Computed values

Q: What does r²SCAN on r²SCAN+rVV10 geometries give for a surface Ru atom (bonded to H, 6 Al and 4 Ru, and to C of the adsorbate; 0.2 Å above the adsorbate-free surface's top heavy atom; one of 2 alike) beside intact adsorbed (benzene)(1,3-cyclohexadiene)ruthenium on bare RuAl(110) surface (coverage 1.00 per nm²) (remark: partly dissociated, with a bond stretched by over 18%; at best metastable, as a reacted form is lower)?
A: The Ru Bader charge (ground state) is -1.47 e, the final-state Bader charge of Ru, including the core-hole charge is -1.34 e and the peak-to-peak variation of the initial-state ruthenium 3d5/2 shift among like atoms is 0.10 eV.

Q: What does scalar-relativistic r²SCAN give for an isolated neutral Ni–Te atom pair (lowest electronic state found, positive if the Te end is positive)?
A: The net electric dipole at a pair distance of 0.7 Å is -0.68 D, the net electric dipole at a pair distance of 0.8 Å is 0.52 D, the net electric dipole at a pair distance of 0.9 Å is -0.78 D, the net electric dipole at a pair distance of 1 Å is -1.64 D, the net electric dipole at a pair distance of 1.1 Å is -1.24 D and the net electric dipole at a pair distance of 1.2 Å is 0.23 D.

Q: What does r2SCAN meta-GGA give for yttrium-doped wurtzite Al0.75Sc0.25N (8.33% of cation sites) ((0001) film at 0% biaxial strain, one quasi-random Al32Sc12Y4N48 cell) (remark: not checked against measurements)?
A: The longitudinal sound velocity v_33^D is 8.71 km/s.

Task: estimate the harmonic transition-state theory on optB88-vdW//rev-vdW-DF2 result for the step in which adsorbed MoO2Cl2 and adsorbed SiI3 react to give adsorbed MoO2Cl and adsorbed SiClI3 on Si-terminated Mo3Si(110) (remark: the same calculation in rev-vdW-DF2 missed its lab check on barriers; close to its periodic image, so may depend on the cell's size; further bonds break past the saddle).
Answer: log10 k_fwd (s⁻¹ per site, unit coverages) at 200 °C 4.8, log10 k_fwd (s⁻¹ per site, unit coverages) at 300 °C 6.2, log10 k_fwd (s⁻¹ per site, unit coverages) at 400 °C 7.2 and common logarithm of the rate constant of the back reaction in s⁻¹ per site, at 300 °C and unit coverages 6.8

Q: What does r2SCAN meta-GGA give for a Si dangling bond (backed by three Si, a centre of the Pb family) near the interface of SiO2/Si0.75Ge0.25(110) strained to Si (0.9 Å into the Si0.75Ge0.25 from interface 1, total charge 0, reaction: Si• + H2O → Si-OH + H) (remark: one path at one site in one model; the bonds that change differ from those named; the released atom ends up bonded, not free; not checked against measurements)?
A: The saddle-point energy relative to the neutral dangling bond and H2O at infinite separation is 0.63 eV and the E_FS − E(DB⁰) − E(H2O, gas) is -0.13 eV.

Q: What does r²SCAN+rVV10 give for a V atom in place of Mo in an isolated MoS2 monolayer (2H polytype) with both in-plane lattice constants expanded by 4% (remark: a lower bound, as the guest's own compounds aren't counted; not checked against measurements)?
A: The neutral defect formation energy (Mo-rich, V from bcc V) is -0.04 eV and the neutral defect formation energy (S-rich, V from bcc V) is -2.67 eV.

Task: estimate the binary-encounter-Bethe (BEB) theory on Hartree-Fock orbitals with an ωB97M-V threshold result for gaseous Ti(SH)2 (name: bis(sulfanyl)titanium) (remark: not checked against measurements; Hartree-Fock's electronic state may differ from DFT's).
Answer: total electron-impact ionization cross section at 50 eV 12.0 Å², total electron-impact ionization cross section at 70 eV 12.1 Å², total electron-impact ionization cross section at 100 eV 11.4 Å², total electron-impact ionization cross section at 200 eV 8.66 Å², total electron-impact ionization cross section at 500 eV 4.94 Å² and total electron-impact ionization cross section at 1000 eV 2.96 Å²

Task: estimate the transition-state theory on rev-vdW-DF2//r²SCAN+rVV10 result for the reaction Mo(CO)6 → MoC6O6(NH2)* (in which the surface's Si-N bond parts, with what it took from the surface in brackets) on NH2/NH-terminated amorphous Si3N4 (4.3 NH2/nm², 4.3 NH/nm²) (1.16 nm² cell, gas at 10 Pa) (remark: this method missed its lab check on sticking probabilities; its edge-sharing tetrahedra may be unusually reactive; one patch of a glass that a learned potential made; the slab has a lower form; with estimated vibrations).
Answer: log10 k_fwd (k_fwd in s⁻¹, adsorbed reactant) at 250 °C -1.2

Q: What does r2SCAN meta-GGA give for an O atom (bonded to 1 In and 3 Zn at 1.89 to 2.13 Å) in amorphous indium gallium zinc oxide with an atomic ratio of In:Ga:Zn = 4:2:3 (defect-free, quenched sample 3) (remark: such values missed their lab check; a learned potential made the glass)?
A: The ¹⁷O quadrupole coupling C_Q (eQV_zz/h) is -2.58 MHz and the electric-field-gradient (EFG) asymmetry η is 0.58.

Q: What does LAK + Landauer transport give for Al at the Σ5 (310)[001] symmetric tilt grain boundary in bcc Mo (substituting for Mo, 6.37 solute atoms per nm²) (remark: the same calculation in r2SCAN missed its lab check on pure metals' clean boundaries; the solute changed the boundary's structure; may not be converged)?
A: The segregation-induced change in GB specific resistance is 0.993 fΩ m², the RA product is 1.70 fΩ m², the mean electron reflection probability is 66.8 % and the Landauer–Büttiker conductance per unit area is 0.3937 ×10¹⁵ S/m².

Task: estimate the optB88-vdW//rev-vdW-DF2 result for the reaction Ti(N(CH3)2)2CpN* → Ti(N(CH3)2)CpN* + N(CH3)2* on N/Ti-terminated TiN(100) (remark: the same calculation in rev-vdW-DF2 missed its lab check; the saddle has no imaginary mode on a rigid slab; the barrier may be too low, as DFT didn't follow the whole path).
Answer: intrinsic activation energy of the surface step, from the adsorbed reactant 0.45 eV

Q: What does ωB97X-D3(BJ) give for an intermediate of the gas-phase ligand exchange ScCp3 + Al(CH3)3 → Sc(CH3)Cp2 + Al(CH3)2Cp (singlet, with both the old and the new bonds)?
A: The S_rel (298 K, 1 bar, separated reactants as zero) is -197.9 J/(mol K) and the sum of Hirshfeld charges on the atoms of the first reactant is 0.16 e.